Calculated properties

crystal & symmetry & system & theory & remark & result \\
\hline
Ti$_{2}$WSiC$_{4}$ & Pm & - & DFT-HSE06 & - & average DOS within approximately ±0.4 eV of the Fermi level 0.207 states/eV per atom \\
Ni$_{5}$Pt$_{3}$Fe$_{4}$ & Pm & neutral V$_\text{Fe}$ (next to 2 Fe, 6 Ni and 4 Pt), periodic cell with 24 atoms & HISS & doubtful: the cells may be in different spin or electronic states, so their differences needn't come from the stated change & average DOS within approximately ±0.4 eV of the Fermi level 0.227 states/eV per atom; spin polarization near the Fermi level -31.38 %; net spin magnetic moment per cell 34.8 μB; maximum site-projected spin moment 3.562 μB \\
In$_{2}$Pd$_{9}$Y & P4/mmm & Cu$_\text{Pd}$ (site 4 of 4), substitution level 1/18 & r2SCAN+rVV10 & - & average DOS within approximately ±0.4 eV of the Fermi level 0.548 states/eV per atom \\
CrCuO$_{4}$ & Cmcm & - & optB88-vdW & - & average DOS within approximately ±0.4 eV of the Fermi level 0.454 states/eV per atom; spin polarization near the Fermi level -37.02 %; maximum site-projected spin moment 0.509 μB \\